First-principles data

DFT-HSE06 gives the (11-20) surface of Te (R-3) (ending in Te over Te and Te, from the bulk band edges) an electron affinity χ of 4.2 eV. Measurements on Te (hexagonal, P3121) find an electron affinity of 4.44 eV.
r²SCAN with HSE06 band edges predicts that Co on Rh's site in delafossite CuRhO2 (R-3m) (in the growth that favours it most) has a formation energy ΔE_f with the Fermi level at the center of the bandgap of 0.18 eV.
r²SCAN+U gives the (011) surface plane of orthorhombic lithium manganese phosphate (LiMnPO4) (Cmcm, No. 63) (Li-terminated, with 4 O, P and 2 Mn beneath, from the bulk band edges) an ionisation energy of 5.2 eV.
DFT-r2SCAN predicts that the (0001) surface plane of rhombohedral LaNi2Si (R-3m, No. 166) (Ni-terminated, with Si beneath) has a vacuum work function of 4.9 eV.
r²SCAN with HSE06 band edges gives interstitial H in Sr2Bi2O7 (Imma) (in equilibrium with the phases into which the crystal would decompose) a formation energy ΔE_f with the Fermi level at the center of the bandgap of -0.57 eV.
DFT-r2SCAN gives the (001) surface plane of monoclinic CuAl (P21/m, No. 11) (Al-terminated, with Cu beneath) a vacuum work function of 4.6 eV.
DFT-r2SCAN predicts that the neutral Vac_S defect in tetragonal Sr2ZnGe2OS6 (P-421m, No. 113) (Wyckoff position 4e at (0.37, 0.87, 0.73), S-rich limit) has a defect formation enthalpy ΔH_f of 1.6 eV.
DFT-r2SCAN gives the neutral Vac_S defect in hexagonal SnTaS2 (P63/mmc, No. 194) (in the sulfur-rich limit) a defect formation enthalpy ΔH_f of 3.6 eV.